compound, symmetry, case, functional, remark, result
calcium lead hafnium oxide CaPbHf2O6, #44, "biaxial ε_∥ = +3%, (100) plane", r²SCAN, -, calculated VBM–CBM gap 3.6 eV
Al3GaSb2Bi2, Fmm2, -3% uniaxial strain along [010], PET-OMat-S (machine-learned potential), -, lowest optical phonon frequency at Γ (imaginary shown as negative) 48.63 cm^-1
intermetallic LuTiAl6, #187, -, GGA-PBEsol, -, lowest optical phonon frequency at Γ (imaginary shown as negative) 119.8 cm^-1; phonon-limited basal-plane resistivity at 300 K 38.98 μΩ-cm; phonon-limited electrical resistivity ρ_c at 300 K 51.74 μΩ-cm; electron-phonon coupling strength λ 0.415; 300 K electron mean free path 4.820 nm
lead lanthanum titanium oxide PbLa2TiO6, #148, -, GGA-PBEsol, doubtful, CBM effective mass 2.47 mₑ
intermetallic AgInSn2, #25, -, optB88-vdW, -, average Fermi velocity 8.962 10⁵ m/s
AuC4N4Rb3, #161, -, GGA-PBEsol, -, lowest optical phonon frequency at Γ (imaginary shown as negative) 30.03 cm^-1; average electronic part of the relative permittivity 2.660; polarization-averaged long-wavelength refractive index 1.631; birefringence Δn (n_e − n_o) -0.003
Au2CdSiS4, Pmn21, -, GGA-PBEsol, -, mean atomic volume 21 Å3/atom
niobium arsenide Nb2As, #139, -, HISS, without LO-TO splitting, top zone-centre optical mode 324 cm^-1
vanadium iridium carbide V2IrC, #160, "+1% strain along [11-20], no Poisson relaxation", GGA-PBEsol, without LO-TO splitting, top zone-centre optical mode 752 cm^-1
rubidium copper sulfide RbCuS, #194, -, SCAN, -, mean atomic volume 23 Å3/atom
BCu2GaTe4, #82, -, r²SCAN, doubtful, CBM effective mass 0.40 mₑ
Ag2Ca2La2S5Se, #8, -, r²SCAN, -, formation energy per atom -1.8 eV atom⁻¹